First-principles data

Q: What does r2SCAN+rVV10 give for (cyclopentadienyl)tris(dimethylamido)hafnium adsorbed on a full inhibitor layer of 1-octanethiol (bound by OctSH → C8H17S* + ½ H2; 5.7 per nm²), less one molecule per cell, on bare Ru(0001) (1.57 nm² cell) (remark: the reference layer relaxed to a lower form)?
A: The shortest distance from the molecule's Hf to an inhibitor's H is 3.36 Å, the elevation of the precursor's Hf above the highest non-hydrogen atom of the undisturbed layer is 3.9 Å and the Bader charge of the adsorbate is 0.01 e.

Task: estimate the r2SCAN+rVV10 result for (cyclopentadienyl)trimethoxohafnium adsorbed on a full inhibitor layer of butanethiol (bound by BuSH + OH* → C4H9S* + H2O; 3.3 per nm²) on amorphous HfO2 surface with an OH density of 6.7 nm⁻² (1.19 nm² cell) (remark: one patch of a glass that a learned potential made).
Answer: shortest distance from the molecule's Hf to an inhibitor's H 3.32 Å, elevation of the precursor's Hf above the highest non-hydrogen atom of the undisturbed layer 0.8 Å and Bader charge of the adsorbate -0.01 e

Q: What does r2SCAN+rVV10 give for HfCl4 adsorbed on a full inhibitor layer of (3-aminopropyl)triethoxysilane (bound by APTES → SiC7H18NO2* + C2H5O*; 1.3 per nm²) on bare W(110) surface (1.48 nm² cell) (remark: the adsorbed precursor has a lower state, perhaps behind a barrier; the reference layer relaxed to a lower form)?
A: The shortest distance from the molecule's Hf to an inhibitor's H is 3.09 Å, the elevation of the precursor's Hf above the highest non-hydrogen atom of the undisturbed layer is 1.4 Å and the Bader charge of the adsorbate is -0.15 e.

Q: What does r2SCAN+rVV10 give for HfCl4 adsorbed on a full inhibitor layer of pinacolborane (bound by HBpin → BC6H12O2* + ½ H2; 2.7 per nm²) on bare Cu(111) surface (1.48 nm² cell)?
A: The shortest distance from the molecule's Hf to an inhibitor's H is 3.26 Å, the elevation of the precursor's Hf above the highest non-hydrogen atom of the undisturbed layer is 3.2 Å and the Bader charge of the adsorbate is -0.03 e.

Task: estimate the r2SCAN+rVV10 result for tetrakis(dimethylamido)hafnium adsorbed on a full inhibitor layer of (dimethylamino)trimethylsilane (bound by SiMe3(NMe2) → SiC3H9* + C2H6N*; 1.1 per nm²) on Mo(110) + (2×1)-O(3-fold hollow) at θ = 1/2 (1.82 nm² cell) (remark: it binds more strongly between the inhibitors).
Answer: shortest distance from the molecule's Hf to an inhibitor's H 3.18 Å, elevation of the precursor's Hf above the highest non-hydrogen atom of the undisturbed layer 2.4 Å and Bader charge of the adsorbate 0.03 e

Q: What does r2SCAN+rVV10 give for HfCl4 adsorbed on a full inhibitor layer of (dimethylamino)trimethylsilane (bound by SiMe3(NMe2) + H* → SiC3H9* + C2H7N; 2.8 per nm²) on hydroxylated wurtzite ZnO(0001) (5.6 bridging OH/nm²) (1.44 nm² cell) (remark: it binds more strongly between the inhibitors; the polar slab has an unscreened field)?
A: The shortest distance from the molecule's Hf to an inhibitor's H is 3.02 Å, the elevation of the precursor's Hf above the highest non-hydrogen atom of the undisturbed layer is 3.5 Å and the Bader charge of the adsorbate is 0.00 e.

Task: estimate the r2SCAN+rVV10 result for tetrakis(dimethylamido)hafnium adsorbed on a full inhibitor layer of butanal (bound by butanal → C4H7O* + ½ H2; 5.4 per nm²) on bare Pt(111) (1.67 nm² cell) (remark: the reference layer relaxed to a lower form).
Answer: shortest distance from the molecule's Hf to an inhibitor's H 3.37 Å, elevation of the precursor's Hf above the highest non-hydrogen atom of the undisturbed layer 3.7 Å and Bader charge of the adsorbate 0.02 e

Q: What does r2SCAN+rVV10 give for HfCl4 adsorbed on a full inhibitor layer of 3-hexyne (bound by hexyne → C6H9* + ½ H2; 3.2 per nm²) on bare cubic TaN(100), distorted (1.54 nm² cell) (remark: the ideal slab's distortion is peculiar to this cell)?
A: The shortest distance from the molecule's Hf to an inhibitor's H is 2.95 Å, the elevation of the precursor's Hf above the highest non-hydrogen atom of the undisturbed layer is 2.1 Å and the Bader charge of the adsorbate is 0.00 e.